Simulation summary

With PBEsol+D3(BJ), we obtain for hexagonal AsS (#186) (remark: doubtful: it includes the strain energy of another functional's geometry) a relative energy vs. the C2/c polymorph of 424.5 meV atom⁻¹.